Simulation summary

compound & space group & system & theory & remark & energy relative to the C2/m ordering with 50% unlike pairs [meV atom⁻¹] \\
\hline
CN$_{2}$Zr$_{3}$ & C2/m, no. 12 & C2/m chemical order, 56% hetero-pairs & PET-OMat-S (machine-learned potential) & - & -0.062 \\
Mg$_{2}$O$_{3}$Zn & C2/m, no. 12 & C2/m chemical order, 44% hetero-pairs & rigid-ion Morse (force field) & - & -0.545 \\
MgZn2O3 & C2/m & C2/m order with 44% unlike pairs & PBEsol & - & 1.971 \\
N$_{3}$Sc$_{2}$Y & C2/m, no. 12 & C2/m chemical order, 44% hetero-pairs & WC & doubtful: it includes the strain energy of another functional's geometry & -8.377 \\
Pt3S2Se4 & Cm & - & PBE+D3(BJ) & - & -0.798 \\
C$_{3}$Hf$_{2}$Ta & C2/m, no. 12 & C2/m chemical order, 44% hetero-pairs & optB88-vdW & doubtful: it includes the strain energy of another functional's geometry & -6.736 \\
AlN$_{3}$Sc$_{2}$ & C2/m, no. 12 & - & TPSS & doubtful: it includes the strain energy of another functional's geometry & -49.25 \\